crystal  symmetry  case  functional  remark  result
YNiZn₄  No. 216  -  r2SCAN+rVV10  -  electronic DOS in a window of about ±0.2 eV centered on the Fermi energy 0.629 states/eV per atom
NaLaHf2O6  R3  -  DFT (PBEsol)  -  density 7.801 g/cm^3; average nearest-neighbor distance 2.118 angstrom; unit-cell edge length a 5.689 angstrom; c 14.01 angstrom; mean bond length between the Hf site and its 6 nearest neighbours 2.069 angstrom
ferroelectric LiTaO3  R3c  +1% uniaxial strain along [1-100]  DFT (r2SCAN)  doubtful  conduction-band effective mass 1.03 m0
Na₂AlH₅  No. 123  under biaxial strain of +2.4% in the (110) plane  AM05  -  conduction-band effective mass 0.43 m0